Computed values

## Bi8Fe5Cr3O24 (P1)
r2SCAN+U results
density ρ: 8.50 g cm⁻³
E_compound − E_competing phases: 22 meV per atom

## 2H-MoS2
Boltzmann equation in r2SCAN+rVV10 results
fraction of the phonon thermal conductivity carried by interband tunneling at 300 K (r2SCAN BTE): 0.00 %
highest-to-lowest directional ratio of lattice thermal conductivity κl at 300 K obtained by solving the BTE with r2SCAN force constants: 22.94
lowest directional κL at 300 K (r2SCAN, phonon BTE): 4.33 W/(m K)
⟨Γ/ω⟩ (phonon BTE, r2SCAN, 300 K): 0.20 %
direction-averaged lattice thermal conductivity κL at 300 K from dispersion-corrected r2SCAN: 67.7 W/(m K)
expt.: thermal conductivity 52 W/(m K) (298 K, few-layer)